Computed values

Crystal & Space group & Theory & Bulk modulus [GPa] \\
\hline
tetragonal BaSrLa₂Cu₂B₂O₁₀ & P4, No. 75 & SevenNet-l3i5 (machine-learned potential) & 102 \\
monoclinic Cd₄Hg₂SeSTe₄ & C2, No. 5 & PET-MAD-S 1.6 (machine-learned potential) & 42 \\
tetragonal LaSiGeTaO₈ & I4̄m2, No. 119 & GGA-PBEsol & 193 \\
monoclinic SnSi₃O₈ & P2, No. 3 & GGA-PBEsol & 272 \\
Sn2GeSi & R-3m & PET-OMAD-S (machine-learned potential) & 52 \\
Si3Sn2Ge & Cm & PET-OMat-S (machine-learned potential) & 58 \\
NiCdSn2 & P-3m1 & PET-OMat-S (machine-learned potential) & 64 \\
Ga2AlP2As & Cm & GGA-PBEsol & 80 \\
cubic Nb₃Ir & Pm3̄n, No. 223 & PET-OMat-S (machine-learned potential) & 215 \\
MgCdZn6O8 & Cm & MACE-MPA-0 (machine-learned potential) & 117 \\
orthorhombic Cs₄Ba₅Na₃ & Amm2, No. 38 & MACE-MPA-0 (machine-learned potential) & 5 \\
orthorhombic CsRb₃K₂Br₆ & Cmmm, No. 65 & SevenNet-l3i5 (machine-learned potential) & 14 \\